Calculated properties

According to PBEsol, Al3P2As (space group #8) (remark: doubtful) has an electron effective mass of 0.32 m_e.

According to PET-MAD-S 1.6 (machine-learned potential), LiScSe2 (space group #187) has a shear modulus (Hill average) of 12.23 GPa, a Young's modulus (Hill average) of 33.90 GPa, an elastic constant C11 of 57.42 GPa, an elastic constant C12 of 54.00 GPa, an elastic constant C13 of 20.16 GPa and an elastic constant C33 of 155.0 GPa.

According to r2SCAN, Ba2NbTiO6 (space group #123) has a theoretical band gap of 0.00 eV.

According to PBE+D3, cubic gallium(III) phosphide (remark: doubtful) has an electron effective mass of 0.19 m_e. When it is measured, the electron mass is 0.35 m_e (zincblende, X minimum).

At the PET-OMAD-S (machine-learned potential) level, Hg2TeSe (space group #156) shows a formation energy of -0.15 eV/atom.

At the rVV10 level, a two-dimensional structure of indium monosulfide (InS) (two layers, turned 180°, S over a hollow) shows a binding energy of the two layers of 0.319 J/m².

According to PBE, Cd2Hg2S3Se (space group Pmm2) (2 + 2 superlattice) has a volume of 27.5 Å³/atom.

According to PBEsol, SnGePAs (space group #8) has a volume of 20.8 Å³/atom.

According to revPBE, a two-dimensional structure of tungsten diselenide (WSe2) (two layers, turned 180°, Se over W) has a theoretical smallest direct gap of 1.583 eV.

At the MACE-MPA-0+D3(BJ) (machine-learned potential) level, In2AlGaAsSb3 (space group #25) (1 + 1 superlattice) shows a transverse speed of sound in a polycrystal of 2.004 km/s and an elastic Debye temperature of 215.2 K.

At the PBEsol level, NbP (space group I41md) shows a volume of 15.5 Å³/atom.

According to rSCAN, In2Al2As2BiSb (space group #25) (1 + 1 superlattice) (remark: doubtful: it includes the strain energy of another functional's geometry) has a formation energy of -0.27 eV/atom.

According to revTPSS, a sheet of C has a theoretical band gap of 0.00 eV.

According to rev-vdW-DF2, a two-dimensional structure of germanium monoselenide (GeSe) (two layers, turned 180°, Ge over Ge) has a binding energy of the two layers of 0.251 J/m².

At the PW91 level, Fe2CoNiB4 (space group Pmm2) (1 + 1 superlattice) (remark: doubtful: it includes the strain energy of another functional's geometry) shows a formation energy of -0.32 eV/atom.

At the PBE level, CdZnSSe (space group #160) shows a hole mass (harmonic mean over directions) of 0.249 m_e.